Compound & Space group & Case & Theory & Result \\
\hline
γ-TiAl & P4/mmm & +1% uniaxial strain along [001], other dimensions held & LDA (VWN) & density of states within about 0.2 eV of the Fermi energy 0.945 states/eV per atom; mean carrier speed at the Fermi energy 3.585 10⁵ m/s \\
monoclinic C$_{2}$H$_{12}$In$_{2}$N$_{2}$ & P2$_{1}$/c, No. 14 & - & HSE06+D3(BJ) & theoretical bandgap energy 5.18 eV \\
rhombohedral Mg$_{2}$CdCo$_{4}$O$_{7}$ & R3m, No. 160 & - & MACE-MPA-0 (machine-learned potential) & V/N 12.8 Å³ per atom \\
trigonal HfCo$_{2}$NiSi$_{5}$ & P3m1, No. 156 & - & DFT-LDA & density of states within about 0.2 eV of the Fermi energy 0.397 states/eV per atom \\